DFT results

BaY₂TiO₆ (space group R3, No. 146) by r²SCAN -> E_form -3.57 eV/atom
Sc₄MoN₄ (space group P4mm, No. 99) by r²SCAN -> total magnetic moment per atom 0.00 μB per atom
cubic calcium titanium trioxide, (2 1 1) surface plane by r²SCAN (remark: perhaps lowered by a distortion) -> surface energy γ 1.10 J/m^2
Co₂NiCu₃As₃ (space group C2/m, No. 12) by r2SCAN+rVV10 -> calculated band gap 0.00 eV